Computed values

crystal & symmetry & case & functional & remark & N(E) within ~0.2 eV of E$_F$ [states/eV per atom] \\
\hline
thorium monoselenide & Pm$\bar{3}$m & (110) slab, 20.4 Å thick film & DFT (r2SCAN) & - & 0.796 \\
Pd$_5$S$_2$ & C2/c & (001) slab, 13.4 Å thick film & DFT (r2SCAN) & - & 0.437 \\
Zr2AlSi2 & Immm & (100) surface, 5.8 Å film & DFT (PBEsol) & - & 0.812 \\
BaIrGa$_2$ & P6$_3$/mmc & (10$\bar{1}$0) slab, 7.4 Å thick film & SG4 & - & 0.982 \\
HfTiSe2Te2 & Cm & sheet, 1 layer & DFT (LDA) & - & 0.281 \\
ordered In$_{0.6}$Ga$_{0.4}$Te$_{0.6}$Se$_{0.4}$ & I4/mmm & - & DFT (PBEsol) & - & 0.406 \\
Ru$_2$PtAl$_3$ & P4/mmm & (101) slab, 11.4 Å thick film & SCAN+rVV10 & doubtful & 0.471 \\
MgIr$_4$ & - & film with its surfaces parallel to the (110) planes, parent-cubic {210} orientation, thickness of about 13 Å, with replacement of the outermost iridium by platinum & DFT (r2SCAN) & - & 0.920 \\